DFT results

1. low-density non-crystalline InGaZnO4 (mass density 5.24 g/cm³), In atom (bonded to 5 O; 3.14 Å from the defect) at interstitial H (charge +1; as a hydroxyl; nearest metals In at 2.6 Å, In at 2.6 Å, In at 2.9 Å, Ga at 3.1 Å and In at 3.1 Å): DFT (r2SCAN) (remark: not checked against measurements; a learned potential made the glass; without the cell's charged background, about 0.2 eV higher per unit of positive charge; with the core hole its sign may differ) ΔEB(In 1s, initial state) with respect to the pristine-film In average -0.12 eV, ΔEB(In 1s, initial state) with respect to the same site in the defect-free cell 0.13 eV